{"formula": "gaseous AlH(NEt2)", "case": "name: (diethylamido)hydridoaluminium", "xc": "B2GP-PLYP-D3(BJ)//ωB97X-D3(BJ)", "remark": "not checked against measurements", "vertical IE [eV]": 7.22, "ionization energy (adiabatic) [eV]": 6.07, "EA_vert [eV]": 0.47, "adiabatic electron affinity Eea [eV]": 0.98, "VDE of the anion [eV]": 1.26}
{"formula": "gaseous BH(CO)", "case": "name: carbonylhydridoboron", "xc": "r²SCAN-D4//ωB97X-D3(BJ)", "remark": "not checked against measurements", "vertical IE [eV]": 9.68, "ionization energy (adiabatic) [eV]": 9.45, "EA_vert [eV]": 0.93, "adiabatic electron affinity Eea [eV]": 1.04, "VDE of the anion [eV]": 1.12}
{"formula": "gaseous Pd(OH)2", "case": "name: dihydroxopalladium", "xc": "r²SCAN-D4//ωB97X-D3(BJ)", "remark": "not checked against measurements", "vertical IE [eV]": 9.78, "ionization energy (adiabatic) [eV]": 9.44, "EA_vert [eV]": 2.09, "adiabatic electron affinity Eea [eV]": 2.27, "VDE of the anion [eV]": 2.39}
{"formula": "gaseous IrCp(NMe3)", "case": "name: (cyclopentadienyl)(trimethylamine)iridium", "xc": "ωB97M-V//ωB97X-D3(BJ)", "remark": "not checked against measurements", "vertical IE [eV]": 5.60, "adiabatic ionization potential with rearrangement of the cation [eV]": 5.28, "adiabatic electron affinity (rearranged anion) [eV]": 0.10, "vertical detachment energy of the rearranged negative ion [eV]": 0.67}
{"formula": "gaseous CuCl(CO)", "case": "name: carbonylchlorocopper", "xc": "B2GP-PLYP-D3(BJ)//ωB97X-D3(BJ)", "remark": "not checked against measurements", "vertical IE [eV]": 10.21, "ionization energy (adiabatic) [eV]": 10.18, "EA_vert [eV]": 0.30, "adiabatic electron affinity Eea [eV]": 0.54, "VDE of the anion [eV]": 0.97}
{"formula": "gaseous SiH2(OMe2)", "case": "name: (dimethyl ether)dihydridosilicon", "xc": "ωB97M-V//ωB97X-D3(BJ)", "remark": "not checked against measurements", "vertical IE [eV]": 7.67, "ionization energy (adiabatic) [eV]": 6.93, "adiabatic electron affinity (optimised anion fragmented but still loosely held together) [eV]": 0.37, "vertical photodetachment energy of the anion (loosely associated fragments) [eV]": 1.20}
{"formula": "gaseous SnHBr2", "case": "name: dibromohydridotin", "xc": "PBE0-D3(BJ)//ωB97X-D3(BJ)", "remark": "not checked against measurements", "vertical IE [eV]": 8.79, "ionization energy (adiabatic) [eV]": 7.97, "EA_vert [eV]": 2.49, "adiabatic electron affinity Eea [eV]": 3.21, "VDE of the anion [eV]": 3.57}
{"formula": "gaseous SiMe3(OCH2CF3)", "case": "name: trimethyl(2,2,2-trifluoroethoxy)silane", "xc": "PBE0-D3(BJ)//ωB97X-D3(BJ)", "remark": "not checked against measurements", "vertical IE [eV]": 9.82, "ionization energy (adiabatic) [eV]": 9.25}
{"formula": "gaseous Ti(OMe)", "case": "name: methoxotitanium", "xc": "CCSD(T)//ωB97X-D3(BJ)", "remark": "not checked against measurements; a ground state's spin is unsure", "vertical IE [eV]": 6.38, "ionization energy (adiabatic) [eV]": 6.00, "EA_vert [eV]": 0.82, "adiabatic electron affinity Eea [eV]": 0.88}
{"formula": "gaseous Ga(NH2)2", "case": "name: diamidogallium", "xc": "CCSD(T)//ωB97X-D3(BJ)", "remark": "not checked against measurements", "vertical IE [eV]": 7.84, "ionization energy (adiabatic) [eV]": 6.64, "EA_vert [eV]": 1.08, "adiabatic electron affinity Eea [eV]": 1.50, "VDE of the anion [eV]": 1.86}
{"formula": "gaseous GaCl3(thf)", "case": "name: trichloro(tetrahydrofuran)gallium", "xc": "PBE0-D3(BJ)//ωB97X-D3(BJ)", "remark": "not checked against measurements", "vertical IE [eV]": 10.39, "ionization energy (adiabatic) [eV]": 9.80, "adiabatic electron affinity (optimised anion fragmented but still loosely held together) [eV]": 1.12, "vertical photodetachment energy of the anion (loosely associated fragments) [eV]": 3.46}
{"formula": "gaseous TeF", "case": "name: tellurium monofluoride", "xc": "r²SCAN-D4//ωB97X-D3(BJ)", "remark": "not checked against measurements", "vertical IE [eV]": 9.13, "ionization energy (adiabatic) [eV]": 9.10, "EA_vert [eV]": 1.96, "VDE of the anion [eV]": 2.11}